At the HSE06 hybrid DFT level, the (010) surface of YO2 [C2/m] (3.7 Å film) shows an ionization potential of 5.53 eV. At the r2SCAN meta-GGA level, a (100) slab of Hf₂ZrNbN₄ [I4̄m2, no. 119] (9.0 Å thick) shows a mean distance to the nearest neighbour of 2.207 Å, a distance between the film's outermost nuclei of 7.218 Å and a shortest distance between two atoms of 2.164 Å. At the MACE-MPA-0 (machine-learned potential) level, Y₄ZnGa₃ [Imm2, no. 44] shows a volume of 24.2 Å³ per atom. At the HSE12 level, a hafnium-on-titanium substitution (Hf_Ti) (next to 2 As, 3 Ga and 10 Ti) in Ti₁₀Ga₃As₃ [P6̄2m, no. 189] (substitution level 1/20) shows a density of states within about 0.4 eV of the Fermi level of 0.376 states/eV per atom.